DFT results

silver thioarsenate (I-42m, no. 121) / r²SCAN / Bader volume averaged over Ag sites 22.2 Å^3 / Bader volume averaged over As sites 15.0 Å^3 / Bader volume averaged over S sites 25.1 Å^3
Rh-V-Al compound Rh2VAl (I4/mmm, no. 139) / r²SCAN / Re(ε) at 633 nm 12 / imaginary part of the relative permittivity at 633 nm 29
rubidium cerium protactinium sulfide (Rb3Ce2PaS6) (C2/m, no. 12) / r2SCAN+rVV10 / magnitude of the spin contribution to the cerium magnetic moment in the presence of SOC 1.10 μ_B / magnitude of the spin contribution to the protactinium magnetic moment in the presence of SOC 1.00 μ_B / spin contribution to the total magnetic moment with SOC 3.85 μB per formula unit
rubidium silver copper telluride (RbAg2CuTe2) (C2/m, no. 12) / r2SCAN+rVV10 / magnitude of e²qQ/h at the Cu site 35.1 MHz / position of the highest-frequency peak in the copper NQR spectrum 17.8 MHz
V-Mo-Cr compound V2Mo2Cr (Cmcm, no. 63) / r²SCAN / V 3d partial density of states at the Fermi level per eV per V atom 0.57 / Mo 4d partial density of states at the Fermi level per eV per Mo atom 0.28 / Cr 3d partial density of states at the Fermi level per eV per Cr atom 0.54
Ti-Zn compound Ti3Zn4 (R-3, no. 148) / r²SCAN / absorption cross section per unit volume of a small sphere in water from 400 to 700 nm 16 μm²/μm³ / absorption cross section per unit volume of a small sphere in water from 700 to 1350 nm 4.6 μm²/μm³
Sr-Rh-Bi compound SrRh2Bi2 (P21/m, no. 11) / r²SCAN / elastic constant C11 115 GPa / elastic constant C12 64.7 GPa / elastic constant C13 76.8 GPa / elastic constant C22 117 GPa / elastic constant C23 74.6 GPa / elastic constant C33 109 GPa
Ta-Ga compound Ta5Ga (Cmmm, no. 65) / r²SCAN / Ta 5d partial density of states at the Fermi level per eV per Ta atom 0.90 / Ga 4s partial density of states at the Fermi level per eV per Ga atom 0.031 / Ga 4p partial density of states at the Fermi level per eV per Ga atom 0.33
rubidium thallium vanadium chloride (RbTl2VCl6) (R-3, no. 148) / r2SCAN+U+rVV10 / magnitude of the spin contribution to the vanadium magnetic moment in the presence of SOC 1.75 μ_B / spin contribution to the total magnetic moment with SOC 2.00 μB per formula unit
RbNa5Be8O11 (P-1) / HSE06 / calculated Eg 5.54 eV
Tm-Au-Al compound TmAuAl (Pnma, no. 62) / r²SCAN / Re(ε) at 633 nm -0.62 / imaginary part of the relative permittivity at 633 nm 17
Ca-La-Zn compound CaLaZn2 (Fm-3m, no. 225) / r²SCAN / La 5d PDOS per atom integrated over occupied states 3.2 / normalized first moment of the occupied La 5d projected density of states about EF -1.59 eV / La 4f PDOS per atom integrated over occupied states 0.2 / normalized first moment of the occupied La 4f projected density of states about EF -0.77 eV / Zn 3d PDOS per atom integrated over occupied states 10 / normalized first moment of the occupied Zn 3d projected density of states about EF -7.18 eV
titanium gallium nitride (Ti4GaN2) (Cmcm, no. 63) / r²SCAN / shear modulus μ 121 GPa / tensile modulus 300 GPa / Poisson's ratio (μ) 0.24 / density 5.56 g/cm³ / bulk modulus B 195 GPa / universal anisotropy 0.26
Ca-Ag-Ga-Al compound Ca2Ag4Ga3Al (P-4m2, no. 115) / r²SCAN / cell volume per atom 20.4 Å³/atom
rhodium zinc boride (Rh2Zn2B) (P4/mbm, no. 127) / r²SCAN / imaginary part of the dielectric constant due to interband transitions at 3 eV 12 / imaginary part of the dielectric constant due to interband transitions at 5 eV 9.2
ScCuIn (P-62m) / r²SCAN / hyperbolic bandwidth 0.27 eV / average imaginary part of the interband relative permittivity (800–2500 nm) 36
Sr2Ti2Sb2OF2 (I4/mmm, no. 139) / r²SCAN (remark: With all its spins parallel, the crystal lies 31 meV per spin above this order in r2SCAN, which is far more than in the model. So its spins don't follow the model, and none of these values can be relied on) / site-averaged Ti spin moment (incl. induced contributions) 0.67 μ_B
Ba3Eu2Si2N6 (C2/c, no. 15) / r²SCAN / E_VBM − E_VBM(opposite spin) 1.78 eV / opposite-spin CBM relative to the overall CBM 0.03 eV
lithium barium phosphate (P63, no. 173) / r²SCAN / formation energy from the elements -2.93 eV/atom
Ir-Al compound Ir2Al5 (Cccm, no. 66) / r²SCAN / calculated Eg 0.00 eV
Sr3Se2I2 (C2/m, no. 12) / r2SCAN+rVV10 shifted to the HSE06 gap / long-wavelength refractive index 2.00 / ε∞ 4.00 / refractive index n (λ = 589 nm) 2.07 / optical anisotropy Δn in the long-wavelength limit 0.019 / optical anisotropy Δn (589 nm) 0.026 / Abbe number 19
C4H7NO2S (P212121, no. 19) / HSE06 / calculated minimum direct energy gap 5.93 eV / calculated energy gap including spin-orbit interaction 5.85 eV
Cu13MnGe3S16 (P-43n, no. 218) / r²SCAN / net magnetization 0.00 μB/atom
PdZrTe3 (P21/m) / r2SCAN+rVV10 / λ_dip (reflectance) 680 nm / reflectivity at the dip 37 %
Pb2Al2Si2O9 (Pbcn, no. 60) / HSE06 / calculated minimum direct energy gap 3.87 eV / calculated energy gap including spin-orbit interaction 3.69 eV / calculated direct gap Eg,dir with spin-orbit coupling included 3.69 eV
K2Zr(BO3)2 (R-3m, no. 166) / r2SCAN shifted to the HSE06 gap / ordinary refractive index at 589 nm 1.77 / refractive index at 589 nm for light polarized along c 1.68
lanthanum yttrium zirconium phosphide (La2YZrP4) (P2/m, no. 10) / r²SCAN / calculated Eg 0.00 eV
BaGaSbF (P4/nmm, no. 129) / r2SCAN+rVV10 / unscreened Drude plasma frequency ħω_p 4.39 eV / smallest principal Drude plasma energy ħω_p 1.12 eV / lowest volume plasmon energy Ep 1.36 eV / onset of interband transitions 1.39 eV / above-plasmon transparency window width 0.03 eV / solar absorptivity of the opaque material 58 %
EuHfAs2 (R-3m) / r²SCAN / calculated energy gap including spin-orbit interaction 0.00 eV
C-type indium metaphosphate / r²SCAN / electron effective mass me* at 5° from a 0.56 m₀ / electron effective mass me* along the b direction 0.59 m₀ / me* (5° from c*) 0.60 m₀
C5H5CdCl3N4 (P21/c, no. 14) / r2SCAN+rVV10 / average Cd Bader charge 1.20 e / average C Bader charge 0.77 e / average N Bader charge -1.06 e / average H Bader charge 0.24 e / average Cl Bader charge -0.67 e
rubidium cadmium indium phosphide (RbCdInP2) (C2/m, no. 12) / r2SCAN+rVV10 shifted to the HSE06 gap / calculated absorption edge offset above Eg 0.16 eV / threshold energy for direct absorption of 10 per micrometer 2.60 eV / optical absorption coefficient for vertical transitions at a wavelength of 589 nm 6.8 per μm / ideal solar conversion efficiency of a 0.5 micron thick PV cell without phonon-assisted absorption 28.7 %